Computed values

1. cubic purple gold (AuAl2) in Fm-3m, Sb diffusion by exchange with a vacancy, substitutional on the Al site, paired with an Al vacancy, chemical potentials limited by the elemental phases or spontaneous vacancy formation, competing compounds neglected: optB86b-vdW on r2SCAN geometries (remark: the same calculation in r2SCAN missed its lab check; diffusion in real samples may be far faster) activation energy of diffusion with equilibrium vacancies (Au-rich) 1.51 eV, activation energy of diffusion with equilibrium vacancies (Al-rich) 2.17 eV
2. TiSi in Pnma, Re migration by the vacancy mechanism, on Ti's site, paired with a vacancy of Ti, axes b < c < a, rich limits set by the pure elements or spontaneous vacancies, ignoring other compounds: optB86b-vdW on r2SCAN geometries (remark: the same calculation in r2SCAN missed its lab check; diffusion in real samples may be far faster) activation energy of diffusion with equilibrium vacancies (Ti-rich) 6.24 eV, activation energy of diffusion with equilibrium vacancies (Si-rich) 4.70 eV
3. Al3Sc in Pm-3m, Hf migration by the vacancy mechanism, starting from Hf on Al's site and a vacancy of Al, whose lowest pair has Hf moved to Sc's site, rich limits set by the pure elements or spontaneous vacancies, ignoring other compounds: RPBE on r2SCAN geometries (remark: the same calculation in r2SCAN missed its lab check; an upper bound; diffusion in real samples may be far faster) activation energy of diffusion with equilibrium vacancies (Al-rich) 2.30 eV, activation energy of diffusion with equilibrium vacancies (Sc-rich) 1.72 eV
4. orthorhombic titanium disilicide (TiSi2) in Fddd, Co diffusion by exchange with a vacancy, from substitutional Co on the Si sublattice plus an Si vacancy, the most stable pair having Co on an Ti site, lattice parameters a < b < c, chemical-potential rich limits set by the pure elements or by vacancies forming spontaneously, other phases neglected: PBEsol on r2SCAN geometries (remark: the same calculation in r2SCAN missed its lab check; an upper bound; diffusion in real samples may be far faster) activation energy of diffusion with equilibrium vacancies (Ti-rich) 2.17 eV, activation energy of diffusion with equilibrium vacancies (Si-rich) 3.18 eV